First-principles data

## monoclinic Zr2Ta2Se7S (Pm, monoclinic), close pair
r2SCAN+D3(BJ) results
shortest distance between the two S atoms: 3.620 Å

## triclinic Ba3AlSb2SO8 (P-1, triclinic), close pair
r2SCAN results
shortest distance between the two S atoms: 2.872 Å

## monoclinic Cs3Cd3SCl5Br3 (Cm, monoclinic), middle pair
r2SCAN results
shortest distance between the two S atoms: 5.112 Å

## trigonal Cd9Se3Te5S (P3, trigonal), far pair
HSE06 results
shortest distance between the two S atoms: 8.339 Å

## triclinic Ba3Mn3Zn3Se8S (P1, triclinic), middle pair
HSE06 results
remark: not the ground state
shortest distance between the two S atoms: 4.287 Å

## La8Sb2Se5S (Fmmm), close pair
r2SCAN results
shortest distance between the two S atoms: 4.349 Å